Calculated properties

monoclinic InGaZnO4 [P2/m, no. 10], N_O-Sn_Ga associate, ordered-cation model, O site with local environment Ga×2, Zn×2, mean 2.03 Å, N↑ − N↓ equivalent to 1 μB at q = +3 and 0 μB at q = +2 / DD-r2SCAN (remark: one charge is never the lowest (negative U); the pair isn't bound at some charges) / transition level above valence band (+3/+2) 1.19 eV / transition level below conduction band (+3/+2) 2.90 eV
a bilayer of MoSiGeN4 (N-Si-N-Mo-N-Ge-N from the bottom) in AbBcBbA AbBcBbA stacking, sites lettered from the bottom, anions in capitals / r2SCAN+rVV10 (remark: not checked against measurements) / energy relative to AbBcBbA BcCaCcB stacking 69.47 meV per unit cell / interlayer spacing between the facing atomic planes 3.466 Å / electrostatic potential step (vacuum above minus below) -1045.1 mV
Si(111), with one OH on each top Si atom, ordered monolayer of the aminosilane C12H29NSi (O-H* + R-SiMe2(NMe2) → O-SiMe2R* + HNMe2, R = octyl), 2-molecule cell, 2.23 molecules/nm² / r2SCAN+rVV10 on rev-vdW-DF2 geometries (remark: not checked against measurements) / reaction energy per molecule (from the uncoated surface and the gas, negative if favourable) -1.27 eV
reaction Ir(chd)* → Ir(cyclo[CH2CHCHCHCHCH])* + H* on Ir(211), chd: 1,3-cyclohexadiene / rev-vdW-DF2 (remark: this method missed its lab check; the barrier may be far too high, as the path may not begin at the reactant's lowest pose) / activation barrier from the adsorbed reactant 0.36 eV
CH3C(CH3)CH3 adsorbed on Si-terminated tetragonal WSi2(112) precovered with 14.5 Si per nm², 1.24 nm² cell / rev-vdW-DF2 (remark: this method missed its lab check on clean surfaces; the surface itself rearranges; the layer rearranges into a lower form than its reference; an adsorbed state may be short-lived; the search may have missed a lower arrangement of the layer) / formation energy (against CH4(g) and H2(g)) 1.16 eV / change in adsorption energy from the clean surface (positive if weaker) -0.05 eV
Co monomer on bare InP(110) / HSE06+D3(BJ)//r2SCAN+rVV10 (remark: the same calculation in r2SCAN+rVV10 missed its lab check on metal adatoms; the adatom is metastable, as it's lower once it enters or rearranges the surface; it lies within the top layers, so is no ordinary adatom; D3's coefficients switch near this geometry) / adsorption energy from the free atom (negative if bound) -2.125 eV
cubic ordered Ga0.25Al0.75P [P-43m, no. 215], C_Ga defect, ordered alloy / DD-RSH-CAM (remark: this method missed its lab check) / highest stable charge 1 e / lowest stable charge -1 e
InP (space group F-43m) doped with 3.1×10²⁰ cm⁻³ Y occupying 1.56% of the In sublattice, periodic impurity array (q = 0), undoped r2SCAN+rVV10 latt. params., w/o SOC / TASK on r2SCAN geometries (remark: not checked against measurements) / mean energy of the Y d level in the conduction band (above the valence band edge) 3.02 eV / bottom of the Y d level in the conduction band (above the valence band edge) 2.78 eV / top of the Y d level in the conduction band (above the valence band edge) 3.08 eV / filling of the Y d level in the conduction band 0.0 % / share on Y of the Y d level in the conduction band 38 %
gaseous SbH2Br, name: bromodihydridoantimony / G0W0@ωB97X-D3(BJ)//ωB97X-D3(BJ) / binding energy of occupied level 1 (counted from the highest, with levels of like energy grouped) 9.8 eV
amorphous In-Zn oxide (In:Zn = 1:2), O atom (bonded to 1 In and 3 Zn at 1.90 to 2.22 Å), defect-free, quenched sample 5 / LAK on r2SCAN geometries (remark: such values missed their lab check; a learned potential made the glass) / quadrupole coupling C_Q of ¹⁷O 1.59 MHz
interstitial Cl in amorphous Ga2O3, mean over sites / HSE06 + transition-state theory with r2SCAN prefactors (remark: a learned potential made the glass; not checked against measurements; a lower hop is often missed; one hop doesn't show how mobile it is) / log10 of the lowest-barrier hop's rate per second (charge -1, Cl moves to another place, at 100 °C) -11.3 / log10 of the lowest-barrier hop's rate per second (charge -1, Cl moves to another place, at 250 °C) -4.3 / log10 of the lowest-barrier hop's rate per second (charge -1, Cl moves to another place, at 400 °C) -0.5
regular As-As bond with added 2 H near the interface of Al2O3 on As-terminated In0.5Ga0.5As(001), in In0.5Ga0.5As, 1.2 Å from the lower As-terminated In0.5Ga0.5As(001)/Al2O3 interface (no. 2) / r²SCAN (remark: one site in one model; one charge is only metastable; the same calculation in HSE06 missed its lab check) / transition level above valence band of In0.5Ga0.5As (+1/0) -0.69 eV
4H-SiC(1-100) with an overlayer of SiO2, C atom (bonded to 3 Si at 1.78 to 1.80 Å; 3.3 Å from the defect's centre; 1.2 Å into the 4H-SiC from the interface) at interstitial C (charge 0; 1.1 Å into the amorphous SiO2 from the interface) in a stack / HSE06 ΔSCF (remark: atoms' shifts narrowly missed their lab check; one small model of the interface) / core-level C 1s binding-energy shift (relative to the same atom without the defect) -3.26 eV
Ge dangling bond (backed by two Si and one Ge) with B in place of the Ge near the interface of SiO2 on relaxed Si0.5Ge0.5(001), depth in Si0.5Ge0.5 = 0.9 Å, relative to interface 1 / HSE (remark: one site in one model; this method missed its lab check) / isotropic B-11 hyperfine coupling of the atom with the most spin (charge state -1) 64.1 MHz
hydroxylated α-cristobalite SiO2(101) (single silanols, 4.9 OH/nm²), band of the Si-O stretch of OH bonded to Si (mixed with the bend of OH bonded to Si; motion of the slab's own bonds; the higher in wavenumber of 2 such; 2 modes per cell) at the reacting site after the step Hf-O-H* + SiMe3(NMe2) → Hf-O-SiMe3* + HNMe2 (earlier: HfCl4 binds at O-H and loses Cl as HCl, then H2O replaces the grafted group's Cl with OH, releasing HCl (three times)), cell area 1.6 nm² / r2SCAN+rVV10 (remark: such values missed their lab check in r2SCAN+rVV10; the product may have lower forms) / harmonic wavenumber (intensity-weighted mean) 953 cm-1
clean c(4×4)β-reconstructed AlAs(001) surface, reaction GaCl3(g) → GaCl2* + Cl* (dissociative adsorption) at the two atoms of one dimer (bare As and bare As), mid-block dimer, 1.28 nm² cell / r2SCAN+rVV10 (remark: its k-points omit Γ, so the gap may be too wide) / computed gap of the thin slab with its surface states (before the step) 1.18 eV / computed gap of the thin slab with its surface states (at the transition state) 0.84 eV / computed gap of the thin slab with its surface states (with the products adsorbed) 1.29 eV
polar orthorhombic HfO2 [Pca21, no. 29], F_O-Sr_Hf associate, charge 0, spin 1/2, on the O site with 3 Hf at a mean 2.10 Å, about C1 symmetry, nucleus: Hf with 7 O at 2.02 to 2.27 Å, 2.08 Å from the atom with the most spin / r2SCAN on HSE06 geometries (remark: this charge is never the stable one; the electron may be partly the host's own) / net spin on the atom (in its Voronoi cell) -0.013 electrons
single Ti adatom at an A step (with a square microfacet) of Ag(111) / RPBE (remark: the same calculation in r2SCAN+rVV10 missed its lab check on barriers; the adatom is metastable, as it's lower once it enters or rearranges the surface) / hopping barrier on the upper terrace 0.035 eV / hopping barrier along the step's foot 0.272 eV / barrier for descending the step by a hop, from its upper edge 0.560 eV / Ehrlich-Schwoebel barrier by a hop (descent saddle less terrace saddle) 0.592 eV / barrier for descending the step by exchange, from its upper edge 0.036 eV / Ehrlich-Schwoebel barrier by exchange (descent saddle less terrace saddle) 0.068 eV
bond scission in Ta(CH3)3Cl2* to give Ta(CH3)2Cl2* and CH3* on Al-terminated Al3Ta(110) with a pre-existing Ta adlayer of 17.9 atoms per nm², surface cell area 1.4 nm² / RPBE//rev-vdW-DF2 (remark: it may split as it lands; DFT didn't follow the whole path; further bonds break past the saddle) / activation barrier from the adsorbed reactant 0.32 eV
Ru in place of one Al atom 2.1 Å below the Al/Ru-terminated RuAl(110) surface / r2SCAN+rVV10 on rescaled rev-vdW-DF2 geometries (remark: the same calculation in rev-vdW-DF2 missed its lab check on pure metals; the slab may have a lower magnetic state; magnetic, but relaxed without spin; reference state: magnetic, but relaxed without spin) / segregation energy (from the like site 4.2 Å deep, negative if this site is favored) 0.03 eV
Ga_i in amorphous ZrO2, q = +3, EF = Eg/2 above the VBM, average of the lowest-energy sites of all cells / HSE06 on r2SCAN geometries (remark: not checked against measurements; a learned potential made the glass) / solution energy (against a free Ga atom) -4.85 eV
Cl_O in amorphous In-Ga-Zn-O (In:Ga:Zn = 1:3:6), fourfold-coordinated O site, originally 1.85 Å from Ga, 1.96 and 2.05 Å from two Zn, 2.63 Å from In / HISS (remark: a learned potential made the glass; not checked against measurements; one site in one model) / Fermi level, counted upwards from the conduction band minimum, at which the ion takes two electrons and parts into a neutral O vacancy and a distant ion (charge +1) 0.21 eV
gas-phase dissociative ionization e⁻ + Se(NMe2)(OH) → Se(OH) + NMe2⁺ (rearranged) + 2 e⁻ / CCSD(T)//ωB97X-D3(BJ) (remark: not checked against measurements) / thermochemical threshold energy at 0 K 8.05 eV
bare, unpassivated (110) In0.5Ga0.5As, Mo atom (bonded to 2 O and 2 Cl, and to As of the surface) of intact adsorbed MoO2Cl2, coverage 0.69 × 10¹⁴ cm⁻² / r2SCAN on r2SCAN+rVV10 geometries (remark: the alloy is an ordered stand-in) / Bader charge of Mo (ground state) 2.28 e
amorphous Ga-Zn oxide (Ga:Zn = 1:2), O atom (neighbours Ga at 1.89 Å (which has 3 O), Zn at 1.91 Å (4 O), Zn at 2.01 Å (4 O); 3.41 Å from the defect) at an O vacancy holding one H (charge -1; as H on metal; the missing O was bonded to 1 Ga and 3 Zn; nearest metals Ga at 1.7 Å, Zn at 1.9 Å, Zn at 2.1 Å, Zn at 2.3 Å and Ga at 3.5 Å) / r2SCAN ΔSCF (remark: not checked against measurements; a learned potential made the glass; metals trap two of the electrons, and in HSE06 such forms are almost never as stable as charge +1; without the cell's charged background, about 0.2 eV higher per unit of positive charge) / core-level O 1s binding-energy shift (relative to its element's mean in the defect-free film) -0.76 eV
2H-MoSe2 [P63/mmc, no. 194], Mn_Mo defect / HSE / distance from the Mn atom to its nearest neighbour, Se (charge +1) 2.47 Å / displacement of the Mn atom from the lattice site (charge +1) 0.01 Å / distance from the Mn atom to its nearest neighbour, Se (charge 0) 2.46 Å / displacement of the Mn atom from the lattice site (charge 0) 0.10 Å / distance from the Mn atom to its nearest neighbour, Se (charge -1) 2.46 Å / displacement of the Mn atom from the lattice site (charge -1) 0.10 Å
atomic nitrogen occupying a subsurface interstice of the stepped Mo(321) facet, least strongly bound atom of the N adlayer (5.4 nm⁻², 3 per cell), lowest-energy site at a depth of up to 2.15 Å, other adatoms remaining on the surface / rev-vdW-DF2 / largest displacement of a host atom (in the cell, from all its N atoms together) 0.75 Å / strain energy of the host lattice (in the cell, from all its N atoms together) 2.31 eV
the reaction SiHN(C(CH3)(NCH(CH3)2))(CH(CH3)2)* → SiN(C(CH3)(NCH(CH3)2))(CH(CH3)2)* + H* on Ni/Si-terminated NiSi(010) (axes b < a < c) / RPBE//rev-vdW-DF2 (remark: may include a sideways shift of the top layer, which this method favours) / activation barrier from the adsorbed reactant 0.97 eV
hydroxylated m-ZrO2(001) surface at a bridging OH coverage of 7.5 nm⁻², band of the antisymmetric Si-C stretch of CH3 bonded to Si (mixed with the rock of CH3 bonded to Si; one mode per cell) at the reacting site after the step O-H* + SiMe3(NMe2) → O-SiMe3* + HNMe2, cell area 1.1 nm² / r2SCAN+rVV10 (remark: such values missed their lab check in r2SCAN+rVV10; the product may have lower forms) / harmonic wavenumber 690 cm-1 / harmonic wavenumber with D in place of H 573 cm-1
Au(100) slab, initially bare, with I surface coverage of 0.7 atoms per square nanometre, 1.34 nm² surface cell / RPBE//r2SCAN+rVV10 (remark: r2SCAN+rVV10 missed its lab check on level shifts) / work function 4.89 eV / change in work function from the unmodified surface 0.04 eV
an extra Ir atom in amorphous SiO2 with one OH group to six Si, charge -1, mean over cells' lowest sites / r²SCAN (remark: this method missed its lab check; the glass is a bond-switching model) / distance from Ir to its nearest atom 1.53 Å
ordered Hf0.5Zr0.5O2 [Pc, no. 7], Sc_Hf-Sr_Hf associate, polar orthorhombic phase, Hf and Zr in alternate (001) planes, charge 0, spin 1/2, about C1 symmetry, nucleus: Hf with 7 O at 2.02 to 2.24 Å, 2.1 Å from the atom with the most spin / HSE (remark: a lower, rearranged state exists; the isotropic part lacks core polarization) / principal ¹⁷⁷Hf hyperfine value (smallest in size) -23.9 MHz / principal ¹⁷⁷Hf hyperfine value (middle in size) -25.3 MHz / principal ¹⁷⁷Hf hyperfine value (largest in size) -27.1 MHz